Computed values

Cu2NiO3 (Pmmn) was studied in r²SCAN+U, where its ρ equals 6.59 g/cm³ and its energy above the lowest-energy combination of other phases equals 47 meV atom⁻¹.
Within DFT (r2SCAN), the (011) surface of Er2Pd3Ga5 (Cmc21) is found to have a γ<sub>surf</sub> of 1.34 J/m2.